Simulation summary

amorphous GaZnO_x (Ga/Zn = 5/1), Ga atom (bonded to 4 O; 2.48 Å from the defect) at interstitial H (charge +1; as a hydroxyl; nearest metals Ga at 2.4 Å, Ga at 2.5 Å, Ga at 2.7 Å, Ga at 3.1 Å and Ga at 3.4 Å); HSE06 on r²SCAN geometries (remark: such values missed their lab check; a learned potential made the glass; includes a lasting rearrangement of the glass); C_Q(⁷¹Ga): 13.0 MHz
amorphous InGaO_x (In/Ga = 1/2), Ga atom (bonded to 4 O at 1.83 to 1.89 Å), defect-free, quenched sample 8; LAK on r²SCAN geometries (remark: such values missed their lab check; a learned potential made the glass); C_Q(⁷¹Ga): 23.2 MHz